| formula | symmetry | case | functional | result |
|---|---|---|---|---|
| orthorhombic Sc₂Mo₃Si₄ | Pnma, No. 62 | - | r2SCAN meta-GGA | calculated band gap 0.00 eV |
| monoclinic Hf₂N₂Te | P2₁/m, No. 11 | - | HSE06 hybrid DFT | calculated band gap 1.78 eV |
| K24Mo11O45 | Pm | - | HSE06 hybrid DFT | calculated least direct gap 2.21 eV |
| tetragonal TiV₄HgCd₂ | P4/nmm, No. 129 | - | r2SCAN meta-GGA | largest atomic moment 1.10 μB; magnetisation 0.00 T; size of the spin polarisation at Fermi level 0.00 %; lead of parallel spins over the best other order -12 meV per magnetic atom |
| orthorhombic Mn₄GaB₄ | Immm, No. 71 | - | r2SCAN meta-GGA | energy of formation -0.33 eV per atom |
| cubic potassium trithioantimonate(III) | P2₁3, No. 198 | - | an optimally tuned hybrid (PBE-based) | tuned share of exact exchange at short range 35.7 %; spread of the Wannier function that it's tuned on 4.79 Å² |
| rhombohedral Ta₅Au₄C₃ | R3̄m, No. 166 | (0001) slab | r2SCAN meta-GGA | adsorption energy of whole H2O in r2SCAN -0.30 eV |
| orthorhombic Mg₃ZnTe₄ | Pmn2₁, No. 31 | - | HSE06 hybrid DFT | energy of formation -0.93 eV per atom |
| VW11O33 | P1 | - | r2SCAN+U | density 6.98 g/cm³; energy above competing phases 44 meV/atom; states at Fermi level 0.05 per eV per atom |
| monoclinic Cs₂₀BiAs₃S₁₆F₈ | Cm, No. 8 | - | HSEsol | volume 35.1 Å³ per atom |
| Hf8C4N3 | C2/m | - | r2SCAN+rVV10 | energy of formation -1.47 eV per atom |
| tetragonal La₁₆Ni₈O₃₃ | I4̄, No. 82 | - | r2SCAN meta-GGA | largest atomic moment 1.53 μB; magnetisation 0.00 T; size of the spin polarisation at Fermi level 3 %; lead of parallel spins over the best other order -22 meV per magnetic atom |
| hexagonal Pt₃AgB | P6̄2m, No. 189 | - | DFT-LDA | bulk modulus 248 GPa |
| hexagonal CsTi₂W₇Si₁₈N₃₆ | P6̄m2, No. 187 | (0001) slab | r2SCAN meta-GGA | surface energy 0.09 J/m² |
| monoclinic BiSnSe₃ | P2₁/m, No. 11 | - | r2SCAN+rVV10 | net moment 0.00 μB per atom |
| tetragonal bismuth copper oxysulfide | P4/nmm, No. 129 | - | r2SCAN meta-GGA | energy of formation -0.76 eV per atom |